Computed values

crystal & space group & case & functional & remark & depth of the deepest anion vacancy level from the nearest band edge (HSE06) [eV] & depth of the defect donor level from the conduction band edge (HSE06 hybrid functional) [eV] \\
\hline
cubic In4Sb3As & P-43m & missing antimony atom (VSb) & a hydrogen-like model (on r²SCAN+rVV10's band mass) & a hydrogen-like estimate & 0.00 & 0.00 \\